compound	system	functional	remark	result
bare Ga2O3(010) in its β phase	ordered monolayer of the alcohol C4H10O (R-OH → RO* + H*, R = butyl, H* on a surface anion)	rev-vdW-DF2	not checked against measurements; the uncoated surface has a lower, rebuilt form; a small difference, which magnifies errors; at one density or more, includes a rearrangement of the surface	reaction energy per added molecule (on going from 1.46 to 2.91 per nm², negative if favourable) -1.7 eV; reaction energy per added molecule (on going from 2.91 to 4.37 per nm², negative if favourable) -1.7 eV
clean rutile TiO2 (110) surface	ordered monolayer of the thiol C11H22S (R-SH → RS* + H*, R = undec-10-enyl, H* on a surface anion)	BEEF-vdW on rev-vdW-DF2 geometries	not checked against measurements; sensitive to the slab's thickness; a small difference, which magnifies errors; at one density or more, protons moved, so the layer isn't quite the equation's product	reaction energy per added molecule (on going from 2.61 to 3.49 per nm², negative if favourable) -1.0 eV